Simulation summary

## Br5 Cl3 Hf1 Ti1 (No. 1)
HSE06 results
remark: doubtful: it includes the strain energy of another functional's geometry
mixing enthalpy with respect to P2 HfTiCl₈ and P2 HfTiBr₈: 1.534 meV/atom